Calculated properties

Crystal  System  Functional  Remark  Shortest Ir-Ir distance within the cluster [Å]  Net Bader charge on the cluster [e]  Adhesion energy against the free cluster frozen in this shape (positive if bound) [eV]
Ir_2/(2×1)-O/W(110) (θ_O = 0.5 ML, O at 3-fold hollow sites)  lowest form found, including any reaction with the surface  r²SCAN+rVV10  it reacts with the surface, and a lower structure may well be missing  3.14  -1.48  12.21